A (001)-oriented slab of In2IrSr (thickness of about 8 Å, with substitution of the outermost In by Cd) was studied in HSEsol, where its computed band gap Eg equals 0.0 eV.